Computed values

crystal, space group, system, theory, D(E) averaged from about 0.2 eV below to about 0.2 eV above EF [states/eV per atom], elastic strain energy [meV per atom], axial stress under uniaxial loading (tensile positive) [GPa]
Ti-V-Ga compound TiV2Ga3, "Cmmm, No. 65", uniaxial [010] strain of -2.4%, r²SCAN, 0.486, 2.916, -2.657